Calculated properties

| Formula | Method | Remark | Reaction threshold energy from thermochemistry at 0 K [eV] |
|---|---|---|---|
| F⁻ + SnFBr⁺ ion-pair channel of gas-phase SnF₂Br under electron impact | CCSD(T)//ωB97X-D3(BJ) | not checked against measurements | 9.63 |
| Cl-atom loss on electron ionization of gaseous CaCl₂ (products: CaCl⁺ + Cl + 2 e⁻) | PBE0-D3(BJ)//ωB97X-D3(BJ) | not checked against measurements | 10.83 |